Simulation summary

r²SCAN predicts that an O atom (bonded to 3 In and 1 Zn; 3.15 Å from the defect) at an O vacancy (charge 0; the missing O was bonded to 3 In and 1 Zn; nearest metals Zn at 1.8 Å, In at 2.0 Å, In at 2.5 Å, In at 2.7 Å and Zn at 2.8 Å) in a-InZnO (In:Zn = 1:1) (remark: such values missed their lab check; a learned potential made the glass) has a ¹⁷O QCC (C_Q) of -2.68 MHz and an EFG tensor asymmetry of 0.33. r²SCAN gives an O atom (bonded to 1 In, 1 Ga and 1 Zn; 3.67 Å from the defect) at an O vacancy holding one H (charge -1; as H on metal; the missing O was bonded to 1 In, 1 Ga and 1 Zn; nearest metals In at 1.7 Å, Ga at 1.8 Å, Zn at 2.1 Å, Zn at 2.8 Å and Ga at 3.1 Å) in amorphous InGaZnO4 cooled from the melt at 3 K/ps (remark: such values missed their lab check; a learned potential made the glass; metals trap two of the electrons, and in HSE06 such forms are almost never as stable as charge +1) a ¹⁷O QCC (C_Q) of 4.44 MHz and an EFG tensor asymmetry of 0.25. r²SCAN with semicore states gives an O atom (bonded to 3 In at 2.04 to 2.12 Å) in amorphous In-Ga-Zn oxide (In:Ga:Zn = 5:1:3) (defect-free, quenched sample 2) (remark: such values missed their lab check; a learned potential made the glass) a ¹⁷O QCC (C_Q) of 4.79 MHz. r²SCAN with semicore states predicts that an O atom (bonded to 2 In and 1 Ga at 1.81 to 2.13 Å) (the lower in coupling of 2 such) in amorphous In-Ga-Zn-O (In:Ga:Zn = 2:2:1) (defect-free, melt-quenched sample 3) (remark: such values missed their lab check; a learned potential made the glass) has a ¹⁷O QCC (C_Q) of 4.71 MHz. LAK on r²SCAN geometries gives an O atom (bonded to 1 In and 2 Ga at 1.86 to 2.15 Å) in a-InGaO (In:Ga = 1:1) (defect-free, melt-quenched sample 4) (remark: such values missed their lab check; a learned potential made the glass) a ¹⁷O QCC (C_Q) of 3.88 MHz. LAK on r²SCAN geometries predicts that an O atom (bonded to 4 In; 2.94 Å from the defect) at an O vacancy holding one H (charge -1; as H on metal; the missing O was bonded to 3 In; nearest metals In at 2.1 Å, In at 2.2 Å, In at 2.4 Å, Ga at 2.9 Å and In at 3.5 Å) in amorphous In-Ga-Zn-O (In:Ga:Zn = 10:1:1) (remark: such values missed their lab check; a learned potential made the glass; it may ionize in a larger cell; metals trap two of the electrons, and in HSE06 such forms are almost never as stable as charge +1; includes a lasting rearrangement of the glass; the sign means little, as η is near 1) has a ¹⁷O QCC (C_Q) of 1.72 MHz. LAK on r²SCAN geometries predicts that an O atom (bonded to 2 In and 2 Ga at 1.88 to 2.38 Å) in a-InGaO (In:Ga = 2:1) (defect-free, melt-quenched sample 1) (remark: such values missed their lab check; a learned potential made the glass) has a ¹⁷O QCC (C_Q) of -2.00 MHz. HSE06 on r²SCAN geometries predicts that an O atom (bonded to 2 In and 1 Ga; 3.74 Å from the defect) at interstitial H (charge -1; as a hydroxyl; nearest metals Ga at 2.3 Å, Zn at 2.5 Å, In at 2.7 Å, In at 2.8 Å and Zn at 2.8 Å) in amorphous In-Ga-Zn-O (In:Ga:Zn = 2:1:1) (remark: such values missed their lab check; a learned potential made the glass; it may ionize in a larger cell; metals trap two of the electrons, and in HSE06 such forms are almost never as stable as charge +1; includes a lasting rearrangement of the glass) has a ¹⁷O QCC (C_Q) of 4.42 MHz. r²SCAN predicts that an O atom (bonded to 1 Ga and 3 Zn; 3.42 Å from the defect) at an O vacancy holding one H (charge +1; as H on metal; the missing O was bonded to 1 Ga and 2 Zn; nearest metals Ga at 1.7 Å, Zn at 1.9 Å, Zn at 2.9 Å, Ga at 3.4 Å and Zn at 3.4 Å) in amorphous In-Ga-Zn-O (In:Ga:Zn = 1:1:4) (remark: such values missed their lab check; a learned potential made the glass) has a ¹⁷O QCC (C_Q) of 3.62 MHz and an EFG tensor asymmetry of 0.81. r²SCAN gives an O atom (bonded to 3 In; 3.61 Å from the defect) at an O vacancy holding two H (charge +2; as one H on metal and a hydroxyl; the missing O was bonded to 4 In; nearest metals In at 2.1 Å, In at 2.2 Å, In at 2.7 Å, In at 3.1 Å and In at 3.5 Å) in a-InZnO (In:Zn = 2:1) (remark: such values missed their lab check; a learned potential made the glass) a ¹⁷O QCC (C_Q) of 2.10 MHz and an EFG tensor asymmetry of 0.74. HSE06 on r²SCAN geometries gives an O atom (neighbours Ga at 1.90 Å (which has 4 O), Ga at 1.93 Å (4 O), Ga at 1.99 Å (4 O); 2.31 Å from the defect) at an O vacancy holding one H (charge +1; as H on metal; the missing O was bonded to 3 Ga; nearest metals Ga at 1.7 Å, Ga at 2.0 Å, Ga at 2.0 Å, Ga at 2.9 Å and Ga at 3.1 Å) in amorphous Ga2O3 (remark: such values missed their lab check; a learned potential made the glass; the sign means little, as η is near 1) a ¹⁷O QCC (C_Q) of 4.37 MHz and an EFG tensor asymmetry of 0.98. r²SCAN gives an O atom (bonded to 1 Ga and 2 Zn; 3.14 Å from the defect) at interstitial H (charge -1; as H on metal; nearest metals Zn at 1.7 Å, In at 1.8 Å, Ga at 2.8 Å, In at 3.2 Å and Zn at 3.2 Å) in amorphous In-Ga-Zn-O (In:Ga:Zn = 1:3:2) (remark: such values missed their lab check; a learned potential made the glass; the structure isn't a minimum in HSE06; usually not the lowest form at this charge) a ¹⁷O QCC (C_Q) of 4.83 MHz and an EFG tensor asymmetry of 0.73. r²SCAN gives an O atom (bonded to 1 In and 3 Zn; 3.19 Å from the defect) at an O vacancy (charge +2; the missing O was bonded to 1 In and 3 Zn; nearest metals Zn at 2.1 Å, In at 2.2 Å, Zn at 2.3 Å, Zn at 2.4 Å and In at 3.4 Å) in a-InZnO (In:Zn = 1:3) (remark: such values missed their lab check; a learned potential made the glass; includes a lasting rearrangement of the glass) a ¹⁷O QCC (C_Q) of -1.79 MHz and an EFG tensor asymmetry of 0.35. r²SCAN predicts that an O atom (bonded to 2 In and 2 Zn; 3.75 Å from the defect) at an O vacancy holding one H (charge -1; as H on metal; the missing O was bonded to 2 In and 2 Zn; nearest metals In at 1.6 Å, In at 1.9 Å, In at 2.5 Å, Zn at 2.5 Å and Zn at 2.8 Å) in amorphous In-Ga-Zn-O (In:Ga:Zn = 5:1:6) (remark: such values missed their lab check; a learned potential made the glass; it may ionize in a larger cell; metals trap two of the electrons, and in HSE06 such forms are almost never as stable as charge +1; includes a lasting rearrangement of the glass) has a ¹⁷O QCC (C_Q) of 2.98 MHz and an EFG tensor asymmetry of 0.80. HSE06 on r²SCAN geometries predicts that an O atom (bonded to 4 Ga; 3.99 Å from the defect) at interstitial H (charge +1; as a hydroxyl; nearest metals Ga at 2.3 Å, Zn at 2.5 Å, Ga at 2.5 Å, Ga at 2.5 Å and Zn at 2.8 Å) in amorphous In-Ga-Zn-O (In:Ga:Zn = 1:4:1) (remark: such values missed their lab check; a learned potential made the glass) has a ¹⁷O QCC (C_Q) of -2.98 MHz. HSE06 on r²SCAN geometries predicts that an O atom (bonded to 3 In and 1 Zn; 3.41 Å from the defect) at interstitial H (charge +1; as a hydroxyl; nearest metals Zn at 2.4 Å, In at 2.5 Å, Ga at 2.6 Å, Ga at 2.9 Å and In at 2.9 Å) in amorphous In-Ga-Zn-O (In:Ga:Zn = 3:1:2) (remark: such values missed their lab check; a learned potential made the glass; includes a lasting rearrangement of the glass) has a ¹⁷O QCC (C_Q) of -3.18 MHz. r²SCAN gives an O atom (bonded to 1 In, 1 Ga and 1 Zn; 2.87 Å from the defect) at an O vacancy holding two H (charge +2; as one H on metal and a hydroxyl; the missing O was bonded to 1 In, 1 Ga and 2 Zn; nearest metals Ga at 1.8 Å, Zn at 2.1 Å, In at 2.5 Å, Zn at 2.9 Å and Zn at 3.5 Å) in amorphous In-Ga-Zn-O (In:Ga:Zn = 4:2:3) (remark: such values missed their lab check; a learned potential made the glass) a ¹⁷O QCC (C_Q) of 5.79 MHz and an EFG tensor asymmetry of 0.39. HSE06 on r²SCAN geometries predicts that an O atom (bonded to 3 In and 1 Zn; 2.82 Å from the defect) at an O vacancy holding two H (charge 0; as two H on metals; the missing O was bonded to 3 In; nearest metals In at 2.0 Å, In at 2.2 Å, In at 2.5 Å, Zn at 2.6 Å and In at 3.6 Å) in amorphous In-Ga-Zn-O (In:Ga:Zn = 3:1:1) (remark: such values missed their lab check; a learned potential made the glass) has a ¹⁷O QCC (C_Q) of 2.55 MHz. r²SCAN with semicore states gives an O atom (bonded to 2 In, 1 Ga and 1 Zn at 1.91 to 2.28 Å) in amorphous In-Ga-Zn-O (In:Ga:Zn = 1:3:6) (defect-free, melt-quenched sample 1) (remark: such values missed their lab check; a learned potential made the glass; the sign means little, as η is near 1) a ¹⁷O QCC (C_Q) of -2.65 MHz. r²SCAN predicts that an O atom (bonded to 1 In and 2 Ga; 3.69 Å from the defect) at an O vacancy holding one H (charge -1; as H on metal; the missing O was bonded to 2 In and 1 Ga; nearest metals Ga at 1.5 Å, In at 2.0 Å, In at 2.4 Å, Ga at 3.0 Å and Ga at 3.4 Å) in a-InGaO (In:Ga = 1:2) (remark: such values missed their lab check; a learned potential made the glass; metals trap two of the electrons, and in HSE06 such forms are almost never as stable as charge +1) has a ¹⁷O QCC (C_Q) of 4.67 MHz and an EFG tensor asymmetry of 0.51. HSE06 on r²SCAN geometries gives an O atom (bonded to 3 In and 1 Zn; 3.88 Å from the defect) at an O vacancy (charge +2; the missing O was bonded to 1 Ga and 3 Zn; nearest metals Ga at 1.8 Å, Zn at 2.0 Å, Zn at 2.2 Å, Zn at 2.7 Å and In at 3.6 Å) in amorphous In-Ga-Zn-O (In:Ga:Zn = 2:1:2) (remark: such values missed their lab check; a learned potential made the glass) a ¹⁷O QCC (C_Q) of 2.17 MHz. HSE06 on r²SCAN geometries predicts that an O atom (bonded to 3 In and 1 Ga; 2.79 Å from the defect) at an O vacancy holding one H (charge -1; as H on metal; the missing O was bonded to 2 In, 1 Ga and 1 Zn; nearest metals In at 1.5 Å, In at 1.8 Å, In at 2.6 Å, In at 2.8 Å and Ga at 3.4 Å) in amorphous In-Ga-Zn-O (In:Ga:Zn = 2:3:1) (remark: such values missed their lab check; a learned potential made the glass; metals trap two of the electrons, and in HSE06 such forms are almost never as stable as charge +1) has a ¹⁷O QCC (C_Q) of -3.62 MHz. HSE06 on r²SCAN geometries gives an O atom (bonded to 1 In, 1 Ga and 2 Zn; 3.46 Å from the defect) at an O vacancy holding one H (charge +1; as H on metal; the missing O was bonded to 1 In, 1 Ga and 2 Zn; nearest metals Ga at 1.8 Å, Zn at 2.0 Å, Zn at 2.4 Å, In at 2.6 Å and Zn at 3.5 Å) in amorphous In-Ga-Zn-O (In:Ga:Zn = 2:1:3) (remark: such values missed their lab check; a learned potential made the glass) a ¹⁷O QCC (C_Q) of 1.85 MHz. r²SCAN gives an O atom (bonded to 1 In, 1 Ga and 1 Zn at 1.81 to 2.15 Å) in amorphous In-Ga-Zn-O (In:Ga:Zn = 1:2:1) (defect-free, melt-quenched sample 4) (remark: such values missed their lab check; a learned potential made the glass; the sign means little, as η is near 1) a ¹⁷O QCC (C_Q) of 4.42 MHz and an EFG tensor asymmetry of 0.97.